Q: What does r2SCAN+D3(BJ) give for Nb2Sn2PtS10 [P-3m1, No. 164]?
A: The volume per atom is 21 Å3/atom.